First-principles data

Within LDA, In₂Se₂Te quintuple layer of α-In₂Se₃ type (Se-In-Te-In-Se from the top) (initialized polar with the tetrahedrally coordinated metal underneath the octahedrally coordinated one, then relaxed) (remark: not checked against measurements; rough, as the gap is nearly or fully closed; another form is lower than the polar one) is found to have a thickness between its outer atomic planes of 7.04 Å, a height of the middle anion above the metals' mean of 0.425 Å, an out-of-plane 2D polarization (positive upward) of -8.85 pC/m and an electrostatic potential step (vacuum above minus below) of -1.000 V.
Within r2SCAN+rVV10, the band of the bend of CH bonded to two C, Pt and Ru (mixed with the C-C stretch of CH bonded to two C, Pt and Ru; the 2nd highest in wavenumber of 8 such; 2 modes per cell) at the reacting site after the step Pt(MeCp)Me3 → C9H15Pt* + H* (Pt(MeCp)Me3 dissociates at a C-H bond of the ring's methyl) on bare Ru(0001) (1.0 nm² cell) (remark: such values missed their lab check in r2SCAN+rVV10; the product may have lower forms) is found to have a harmonic wavenumber (intensity-weighted mean) of 1316 cm-1 and a harmonic wavenumber with D in place of H of 1231 cm-1.
A C atom (bonded to 3 H and C; one of 3 alike) of intact adsorbed GaEt3 on clean Ge(100)-p(2×2) surface with asymmetric dimers (adsorbed at a surface density of 0.78 × 10¹⁴ per cm²) was studied in HSE06 ΔSCF on r2SCAN+rVV10 geometries (remark: not checked against measurements; at best metastable, as a reacted form is lower), where its core-level C 1s binding-energy shift (relative to C bonded to 3 H and C in gaseous GaEt3) equals -1.46 eV.
interstitial O near the interface of amorphous HfO2 on amorphous InGa3Zn2O8 (0.7 Å into the amorphous HfO2 from interface 1, bonded to 1 O at charge +2, bonded to 2 Hf + 2 Zn at charge -2) was studied in r²SCAN (remark: one site in one model; the glass itself may hold the carrier; includes a wider rearrangement of the stack; not converged with the cell's size; the same calculation in HSE06 missed its lab check), where its transition level above valence band of amorphous InGa3Zn2O8 (0/-2) equals 1.00 eV.